Computed values

Q: What does rVV10 give for TlGaSSe in C2/m?
A: The lowest Γ-point phonon frequency excluding acoustic modes (imaginary reported as negative) is 30.24 cm⁻¹.